Computed values

Q: What does PBE0-D3(BJ)//ωB97X-D3(BJ) give for the gas-phase dissociative ionization e⁻ + WOCl4(NHMe2) → WCl4(NHMe2)⁺ + O + 2 e⁻ (remark: not checked against measurements)?
A: The thermochemical threshold at 0 K is 12.96 eV.

Task: estimate the ωB97M-V//ωB97X-D3(BJ) result for the gas-phase dissociative electron attachment e⁻ + LuMe3 → LuMe2⁻ + CH3 (remark: not checked against measurements).
Answer: thermochemical threshold at 0 K 1.93 eV

Task: estimate the ωB97M-V//ωB97X-D3(BJ) result for the gas-phase dissociative ionization e⁻ + AlEt2 → AlEt⁺ + C2H5 + 2 e⁻ (remark: not checked against measurements).
Answer: thermochemical threshold at 0 K 8.97 eV

Q: What does PBE0-D3(BJ)//ωB97X-D3(BJ) give for the gas-phase dissociative ionization e⁻ + TaF5(SMe2) → TaF5 + Me2S⁺ + 2 e⁻ (remark: not checked against measurements)?
A: The thermochemical threshold at 0 K is 9.41 eV.

Task: estimate the ωB97M-V//ωB97X-D3(BJ) result for electron-impact dissociative attachment of GeBr2 gas forming GeBr and Br⁻ (remark: not checked against measurements).
Answer: thermochemical threshold at 0 K 0.11 eV

Q: What does CCSD(T)//ωB97X-D3(BJ) give for the gas-phase ion-pair dissociation e⁻ + MoCl2I → MoCl2⁺ + I⁻ + e⁻ (remark: not checked against measurements)?
A: The thermochemical threshold at 0 K is 8.29 eV.

Q: What does CCSD(T)//ωB97X-D3(BJ) give for electron-impact dissociative attachment of ZrCl(NH2)3 gas forming Zr(NH2)3 and Cl⁻ (remark: not checked against measurements)?
A: The thermochemical threshold at 0 K is 1.69 eV.

Q: What does CCSD(T)//ωB97X-D3(BJ) give for electron-impact dissociative attachment of AlH(NH2)2 gas forming Al(NH2)2 and H⁻ (remark: not checked against measurements)?
A: The thermochemical threshold at 0 K is 3.01 eV.

Q: What does B2GP-PLYP-D3(BJ)//ωB97X-D3(BJ) give for the gas-phase dissociative electron attachment e⁻ + SiCl2(SH) → SiCl2 + SH⁻ (remark: not checked against measurements)?
A: The thermochemical threshold at 0 K is -0.15 eV.

Task: estimate the CCSD(T)//ωB97X-D3(BJ) result for the gas-phase ion-pair formation e⁻ + tBuCHO → (CH3)3CCO⁺ + H⁻ + e⁻ (parent molecule: 2,2-dimethylpropanal) (remark: not checked against measurements).
Answer: thermochemical threshold at 0 K 9.49 eV

Task: estimate the B2GP-PLYP-D3(BJ)//ωB97X-D3(BJ) result for the gas-phase dissociative ionization e⁻ + ZrF(OH)2 → Zr(OH)2⁺ + F + 2 e⁻ (remark: not checked against measurements).
Answer: thermochemical threshold at 0 K 13.09 eV

Task: estimate the ωB97M-V//ωB97X-D3(BJ) result for the gas-phase ion-pair formation e⁻ + Mg(thd)2 → Mg(thd)⁺ + thd⁻ + e⁻ (thd: 2,2,6,6-tetramethyl-3,5-heptanedionato) (remark: not checked against measurements).
Answer: thermochemical threshold at 0 K 8.53 eV